First-principles data

| formula | space group | theory | result |
|---|---|---|---|
| ordered MnGa0.25Al0.75 | Pmmm, orthorhombic | r²SCAN | Mn 3d electron count per atom (filled states) 5.8; centre of gravity of the occupied Mn 3d states with respect to the Fermi energy -2.42 eV; Ga 4s electron count per atom (filled states) 1.1; centre of gravity of the occupied Ga 4s states with respect to the Fermi energy -7.30 eV; Ga 4p electron count per atom (filled states) 2.6; centre of gravity of the occupied Ga 4p states with respect to the Fermi energy -3.72 eV |
| Sr3Ag3Au8 | Immm, orthorhombic | r²SCAN | Ag 4d electron count per atom (filled states) 9.9; centre of gravity of the occupied Ag 4d states with respect to the Fermi energy -4.68 eV; Au 5d electron count per atom (filled states) 9.8; centre of gravity of the occupied Au 5d states with respect to the Fermi energy -4.27 eV |
| Ag6NbF12 | R-3, rhombohedral | r²SCAN | Ag 4d electron count per atom (filled states) 9.8; centre of gravity of the occupied Ag 4d states with respect to the Fermi energy -1.43 eV; Nb 4d electron count per atom (filled states) 2.2; centre of gravity of the occupied Nb 4d states with respect to the Fermi energy -7.01 eV; F 2p electron count per atom (filled states) 5.6; centre of gravity of the occupied F 2p states with respect to the Fermi energy -4.77 eV |
| C16H14Cu2I2N4S2 | P2_1/c, monoclinic | r2SCAN+rVV10 | H 1s electron count per atom (filled states) 0.6; occupied H 1s band center relative to the valence band maximum -6.90 eV; S 3p electron count per atom (filled states) 3.9; occupied S 3p band center relative to the valence band maximum -4.00 eV; I 5p electron count per atom (filled states) 5.5; occupied I 5p band center relative to the valence band maximum -2.70 eV |
| TcO2F | Imma | r²SCAN | Tc 4d electron count per atom (filled states) 4.6; centre of gravity of the occupied Tc 4d states with respect to the Fermi energy -4.99 eV; O 2p electron count per atom (filled states) 4.7; centre of gravity of the occupied O 2p states with respect to the Fermi energy -5.14 eV; F 2p electron count per atom (filled states) 5.6; centre of gravity of the occupied F 2p states with respect to the Fermi energy -5.61 eV |
| Cs2OsF6 | P-3m1 | r²SCAN | Cs 5p electron count per atom (filled states) 6.0; occupied Cs 5p band center relative to the valence band maximum -8.04 eV; Os 5d electron count per atom (filled states) 5.4; occupied Os 5d band center relative to the valence band maximum -3.97 eV; F 2p electron count per atom (filled states) 5.6; occupied F 2p band center relative to the valence band maximum -5.52 eV |
| BaInGe2Se6 | C2/c, monoclinic | r2SCAN+rVV10 | Ba 5p electron count per atom (filled states) 6.0; centre of gravity of the occupied Ba 5p states with respect to the Fermi energy -13.57 eV; In 5s electron count per atom (filled states) 1.1; centre of gravity of the occupied In 5s states with respect to the Fermi energy -6.66 eV; In 5p electron count per atom (filled states) 1.6; Ge 4s electron count per atom (filled states) 1.4 |
| thiospinel CuFeCr4S8 | - | r²SCAN | Cu 3d electron count per atom (filled states) 9.7; occupied Cu 3d band center relative to the valence band maximum -1.87 eV; Fe 3d electron count per atom (filled states) 6.2; occupied Fe 3d band center relative to the valence band maximum -4.22 eV; Cr 3d electron count per atom (filled states) 4.7; occupied Cr 3d band center relative to the valence band maximum -2.41 eV |
| C8H7NS | P2_1, monoclinic | r2SCAN+rVV10 | C 2p electron count per atom (filled states) 2.9; occupied C 2p band center relative to the valence band maximum -4.17 eV; H 1s electron count per atom (filled states) 0.7; occupied H 1s band center relative to the valence band maximum -5.30 eV; N 2p electron count per atom (filled states) 3.5; occupied N 2p band center relative to the valence band maximum -3.12 eV |
| C12H28Br12Cu6N4Pb | R-3, rhombohedral | r2SCAN+rVV10 | N 2p electron count per atom (filled states) 2.7; occupied N 2p band center relative to the valence band maximum -8.67 eV; H 1s electron count per atom (filled states) 0.6; occupied H 1s band center relative to the valence band maximum -7.24 eV; Pb 6s electron count per atom (filled states) 2.0; occupied Pb 6s band center relative to the valence band maximum -7.49 eV |
| Ti3Cu4In2 | P-3m1, trigonal | r²SCAN | In 5p electron count per atom (filled states) 3.0; centre of gravity of the occupied In 5p states with respect to the Fermi energy -3.26 eV |
| YNiRhIn | F-43m, cubic | r²SCAN | Y 4d electron count per atom (filled states) 2.2; centre of gravity of the occupied Y 4d states with respect to the Fermi energy -2.69 eV; Ni 3d electron count per atom (filled states) 8.9; centre of gravity of the occupied Ni 3d states with respect to the Fermi energy -1.85 eV; Rh 4d electron count per atom (filled states) 8.4; centre of gravity of the occupied Rh 4d states with respect to the Fermi energy -2.39 eV |
| MgTi4GaC2 | P-6m2, hexagonal | r²SCAN | C 2p electron count per atom (filled states) 3.4; centre of gravity of the occupied C 2p states with respect to the Fermi energy -3.45 eV |
| ScNi2Ge2 | P4/nmm, tetragonal | r²SCAN | Sc 3d electron count per atom (filled states) 1.8; centre of gravity of the occupied Sc 3d states with respect to the Fermi energy -2.14 eV; Ni 3d electron count per atom (filled states) 8.9; centre of gravity of the occupied Ni 3d states with respect to the Fermi energy -2.32 eV; Ge 4s electron count per atom (filled states) 1.4; centre of gravity of the occupied Ge 4s states with respect to the Fermi energy -9.45 eV |
| In4SnS4 | Pa-3, cubic | r2SCAN+rVV10 | In 5s electron count per atom (filled states) 1.0; occupied In 5s band center relative to the valence band maximum -5.07 eV; In 5p electron count per atom (filled states) 1.6; Sn 5s electron count per atom (filled states) 1.3; occupied Sn 5s band center relative to the valence band maximum -6.60 eV; Sn 5p electron count per atom (filled states) 2.8 |
| La3MgPt8 | R3m | r²SCAN | La 5d electron count per atom (filled states) 2.3; centre of gravity of the occupied La 5d states with respect to the Fermi energy -3.33 eV; La 4f electron count per atom (filled states) 0.2; centre of gravity of the occupied La 4f states with respect to the Fermi energy -2.51 eV; Pt 5d electron count per atom (filled states) 8.9; centre of gravity of the occupied Pt 5d states with respect to the Fermi energy -3.46 eV |
| Ni6SnGe | P4/mmm | r²SCAN | Ge 4s electron count per atom (filled states) 1.5; centre of gravity of the occupied Ge 4s states with respect to the Fermi energy -9.75 eV; Ge 4p electron count per atom (filled states) 3.0; centre of gravity of the occupied Ge 4p states with respect to the Fermi energy -4.89 eV |
| LaAuO3 | P2_1/m, monoclinic | r²SCAN | La 5d electron count per atom (filled states) 1.1; occupied La 5d band center relative to the valence band maximum -2.90 eV; La 4f electron count per atom (filled states) 0.2; occupied La 4f band center relative to the valence band maximum -1.86 eV; Au 5d electron count per atom (filled states) 8.8; occupied Au 5d band center relative to the valence band maximum -4.02 eV |
| Zr4BBr6 | Pbam, orthorhombic | r2SCAN+rVV10 | Zr 4d electron count per atom (filled states) 2.8; centre of gravity of the occupied Zr 4d states with respect to the Fermi energy -3.16 eV; B 2p electron count per atom (filled states) 2.6; centre of gravity of the occupied B 2p states with respect to the Fermi energy -2.70 eV; Br 4p electron count per atom (filled states) 5.3; centre of gravity of the occupied Br 4p states with respect to the Fermi energy -5.36 eV |
| Zr3Zn2Ga | Cmmm, orthorhombic | r²SCAN | Zr 4d electron count per atom (filled states) 3.4; centre of gravity of the occupied Zr 4d states with respect to the Fermi energy -1.75 eV; Zn 3d electron count per atom (filled states) 9.9; centre of gravity of the occupied Zn 3d states with respect to the Fermi energy -7.30 eV; Ga 4s electron count per atom (filled states) 1.2; centre of gravity of the occupied Ga 4s states with respect to the Fermi energy -6.78 eV |
| C9H20Br5N | I-4 | r2SCAN+rVV10 | C 2p electron count per atom (filled states) 3.0; occupied C 2p band center relative to the valence band maximum -4.88 eV; H 1s electron count per atom (filled states) 0.7; occupied H 1s band center relative to the valence band maximum -5.21 eV; N 2p electron count per atom (filled states) 3.1; occupied N 2p band center relative to the valence band maximum -7.02 eV |
| ordered In3.75Ga0.25Sn | P4/mmm, tetragonal | r²SCAN | Ga 4p electron count per atom (filled states) 1.7; centre of gravity of the occupied Ga 4p states with respect to the Fermi energy -3.50 eV; Sn 5s electron count per atom (filled states) 1.6; centre of gravity of the occupied Sn 5s states with respect to the Fermi energy -6.48 eV; Sn 5p electron count per atom (filled states) 2.3; centre of gravity of the occupied Sn 5p states with respect to the Fermi energy -3.06 eV |
| La3Ir2Si3 | Cmcm, orthorhombic | r²SCAN | La 5d electron count per atom (filled states) 2.2; centre of gravity of the occupied La 5d states with respect to the Fermi energy -2.38 eV; La 4f electron count per atom (filled states) 0.2; centre of gravity of the occupied La 4f states with respect to the Fermi energy -1.76 eV; Ir 5d electron count per atom (filled states) 8.0; centre of gravity of the occupied Ir 5d states with respect to the Fermi energy -3.09 eV |
| V2TeSe3 | Pm | r2SCAN+rVV10 | V 3d electron count per atom (filled states) 3.8; centre of gravity of the occupied V 3d states with respect to the Fermi energy -2.15 eV; Te 5s electron count per atom (filled states) 1.9; centre of gravity of the occupied Te 5s states with respect to the Fermi energy -11.09 eV; Te 5p electron count per atom (filled states) 4.2; centre of gravity of the occupied Te 5p states with respect to the Fermi energy -2.67 eV |